Crystal & Space group & Method & Mean linear thermal expansion coefficient at 300 K within the full quasi-harmonic approximation (r2SCAN) [ppm/°C] & Fraction of the positive contribution to thermal expansion canceled by modes with negative Grüneisen parameters at 300 K (r2SCAN) [%] & Lattice heat conductivity over linear thermal expansivity (λ$_{lat}$/α) at 300 K with the r2SCAN functional [MW/m] \\
\hline
ScSbO$_4$ & Cmmm & r²SCAN & 4.2 & 12 & 8.13 \\